Calculated properties

amorphous SiO2 with 4.1 OH per nm², reaction O-[C5H13O2Si]* + Mo(NtBu)2(NMe2)2 → O-Mo(NtBu)2(NMe2)* + [C5H13O2Si]NMe2 (Mo(NtBu)2(NMe2)2 = bis(tert-butylimido)bis(dimethylamido)molybdenum) at a full inhibitor layer of trimethoxy(propyl)silane (bound by Si(nPr)(OMe)3 + H* → SiC5H13O2* + CH4O; 2.8 per nm²), less one molecule per cell,, 1.45 nm² cell / optB88-vdW//r2SCAN+rVV10 (remark: not checked against measurements; an unconfirmed saddle; one patch of a glass that a learned potential made; the slab has a lower form) / energy of the transition state with respect to the separated reactants: 1.08 eV / activation barrier from the adsorbed state: 2.44 eV